formula	case	functional	result
Te₂W	substitutional Sb on the Te site (SbTe) in a sheet, doped with 12.5% antimony, biaxially strained in-plane by +1%	DFT-PBEsol	separation of the outermost nuclei along the surface normal 3.845 Å; mean dopant–neighbour distance over the 3 closest atoms 2.773 Å; relative change in area per atom 0.000 %
Ge₂SSe	neutral missing Ge atom (VGe) (next to 2 S and 1 Se) in a sheet, 32-atom host supercell	DFT-PBEsol	separation of the outermost nuclei along the surface normal 2.830 Å; average outward displacement of the defect's nearest neighbors 0.250 Å; maximum host-atom displacement Δr_max 0.298 Å
HLiO	neutral missing O atom (VO) in a sheet, 24-atom host supercell	DFT (r2SCAN)	separation of the outermost nuclei along the surface normal 3.594 Å; average outward displacement of the defect's nearest neighbors -1.023 Å; maximum host-atom displacement Δr_max 1.023 Å